Simulation summary

Ga$_{5}$CrY [P4/mmm, #123], no spin / PBEsol / near-Fermi-level density of states (DOS, window half-width ≈ 0.4 eV) 0.771 states/eV per atom / energy relative to the FM-initialized state 272.3 meV per Cr atom
La$_{2}$CaO$_{4}$ [Cmcm, #63] / TASK / effective mass of electrons 0.97 m₀